Computed values

crystal	symmetry	system	functional	remark	IP [eV]	experimental value
Mo2S3Se	C2/m	two-dimensional crystal, 2-layer stack	rev-vdW-DF2	-	5.8	-
Ga3As2Bi (100) surface	I-4m2	4.2 Å thick	PBEsol+D3(BJ)	-	4.3	-
HfZrO4 (HZO)	Pc	(010) slab, 15.1 Å thick	PBEsol	-	7.1	-
HfGeO4	Cmmm	(100) surface, 9.8 Å film	PBE	-	7.7	-
InGa2Al3Sb6	C2	(100) surface, 20.0 Å film	LDA	-	4.8	-
Hg2SSe (11-20) surface	P3m1	8.5 Å thick	PBE+D3(BJ)	-	5.5	-
GeC	P63/mmc	sheet, 3 layers	rSCAN	-	5.2	-
InTe (indium monotelluride)	I4/mcm	(101) slab, 5.4 Å thick	PBEsol	-	4.7	-
HfSSe	P3m1	two-dimensional crystal, 5-layer stack	MS2	doubtful	5.9	-
GeSi3	Pmc21	(010) surface, 20.1 Å film, hydrogen-capped	LDA	-	4.4	-
CaI2 (calcium iodide)	Pnnm	(001) slab, 6.8 Å thick	HSE06@PBE	-	6.5	-
half-Heusler LiMgAs (110) surface	-	11.0 Å thick	PBE	-	4.6	-
SiO2 (silica)	Pna21	(010) slab, 10.6 Å thick	PBEsol	-	8.0	SiO2 (amorphous): ionisation energy = 9.4 eV
YSc2InN4 (100) surface	I-4m2	4.7 Å thick	PBE	-	3.6	-
monoclinic hafnium oxide (001) surface	P21/c	5.2 Å thick	AM05	-	6.9	-
Sn3H	-	two-dimensional crystal, H → F in the outermost H layer	HSE06	doubtful: the k-points may have missed a band edge, or a crossing of bands	7.3	-
phenacite-type germanium nitride (0001) surface	-	4.6 Å thick	HSE06@PBE	-	6.9	-
YN (yttrium nitride)	-	(001)-oriented film, ≈7 Å thick, Y → Gd substitution at the outermost Y sites	HSE03	-	2.9	-
CdSiNSb (11-20) surface	P3m1	9.8 Å thick	PBE	-	4.7	-
GaAs (gallium arsenide)	-	(110) slab, 16.3 Å thick	HSE06@PBE	-	5.2	ionisation energy = 5.47 eV (single crystal, (110) face, cleaved surface, photoelectric yield spectra)
SnSi2Ge3 (100) surface	I-4m2	8.1 Å layer with hydrogen surface passivation	HSE06@PBE	-	4.7	-
SrCaSn	Pnma	(010) surface, 10.3 Å film	PBEsol	-	3.0	-
ZrSiO4	I-4m2	(100) surface, 5.6 Å film	RPBE	-	5.7	-
MgZnO2	-	(110)-oriented film, ~8 Å thick ({100} of the parent cubic lattice), outermost Zn replaced by Ge	PBEsol	-	4.4	-